| Compound | Symmetry | Theory | Bulk modulus [GPa] |
|---|---|---|---|
| YAu<sub>4</sub>Zn<sub>3</sub> | R-3m, No. 166 | r²SCAN | 110 |
| FeSiB | C2/m, No. 12 | r²SCAN | 213 |
| YbRh<sub>2</sub>Ge<sub>2</sub> | I4/mmm, No. 139 | r²SCAN | 127 |
| SrZn<sub>5</sub> | P6/mmm, No. 191 | r²SCAN | 65 |
| Bi2Sn3Te2S4 | R-3m | r2SCAN+rVV10 | 40 |
| AlCrSbO6 | #102 | r2SCAN+U | 235 |
| Mn3Pd12Ge | P4/mmm | r²SCAN | 165 |
| ErCu2Si2 | I4/mmm | r²SCAN | 129 |
| Ca<sub>2</sub>AgAu<sub>3</sub>Al<sub>4</sub> | P-4m2, No. 115 | r²SCAN | 86 |
| ScTaCo<sub>2</sub> | P4/mmm, No. 123 | r²SCAN | 149 |
| GaRhF<sub>6</sub> | R-3, No. 148 | r²SCAN | 54 |
| BaAg(SeO<sub>4</sub>)<sub>2</sub> | P-1, No. 2 | r²SCAN | 47 |
| C<sub>4</sub>H<sub>10</sub>ClNO | P-1, No. 2 | r2SCAN+rVV10 | 14 |
| AgCu4(AsO4)3 | C2/c | r²SCAN | 90 |
| Y<sub>2</sub>RhIrB<sub>2</sub>N<sub>2</sub> | P-4m2, No. 115 | r²SCAN | 212 |
| AgCuHgSiS<sub>4</sub> | I-4, No. 82 | r²SCAN | 72 |
| Zr<sub>3</sub>Ru<sub>2</sub>Pd | P4/mmm, No. 123 | r²SCAN | 173 |
| Y6C2Bi3 | I4/mmm | r2SCAN+rVV10 | 68 |
| La5InAl5 | P-6m2 | r²SCAN | 56 |
| V<sub>4</sub>Mo<sub>3</sub>Ir | P4/mmm, No. 123 | r²SCAN | 255 |
| YVGe | P4/nmm | r²SCAN | 101 |
| pyrochlore-type Pd<sub>2</sub>In<sub>2</sub>O<sub>7</sub> | - | r²SCAN | 213 |
| La<sub>5</sub>B<sub>2</sub>O<sub>2</sub>N<sub>4</sub> | C2/m, No. 12 | r²SCAN | 136 |
| Pt<sub>2</sub>ScO<sub>6</sub> | P-31m, No. 162 | r²SCAN | 185 |